Computed values

Y4SbSe3 in I4/mmm, No. 139 | r2SCAN+rVV10 | elastic shear modulus 40.8 GPa | E-modulus 105 GPa | transverse contraction ratio 0.28 | volumetric mass density 5.88 g/cc | bulk modulus under hydrostatic loading 79.8 GPa | universal anisotropy factor A_U 2.5
ZrPt3Zn2 in P-3m1, No. 164 | r²SCAN | electron occupation of the 4d subshell per zirconium atom 3.0 | occupied Zr 4d band center relative to the Fermi level -3.31 eV | electron occupation of the 5d subshell per platinum atom 9.2 | occupied Pt 5d band center relative to the Fermi level -3.62 eV | electron occupation of the 3d subshell per zinc atom 10 | occupied Zn 3d band center relative to the Fermi level -7.50 eV
Zr8Rh3Cu in P4/mmm, No. 123 | r²SCAN | reflectance at a wavelength of 450 nm 56 % | reflectance at a wavelength of 550 nm 60 % | reflectance at a wavelength of 633 nm 59 % | reflectance at a wavelength of 650 nm 59 %
TiIr2 in Cmmm, No. 65 | r²SCAN | titanium 3d density of states at the Fermi energy per eV per titanium atom 0.42 | iridium 5d density of states at the Fermi energy per eV per iridium atom 0.51